Calculated properties

low-density a-InGaZnO₄ (ρ = 4.75 g/cm³), Ga atom (with a share of the trapped electrons; neighbours O at 1.87, 1.89 and 1.94 Å; nearest metal In at 2.95 Å; 1.7 Å from the defect) at an O vacancy (charge 0; the missing O was bonded to 1 In, 1 Ga and 1 Zn; nearest metals In at 1.7 Å, Ga at 1.7 Å, Zn at 2.4 Å, Ga at 3.0 Å and Zn at 3.7 Å)
functional: LAK on r2SCAN geometries
remark: such values missed their lab check; a learned potential made the glass
C_Q (e²qQ/h) of ⁷¹Ga: 16.4 MHz
asymmetry parameter η of the electric field gradient tensor: 0.78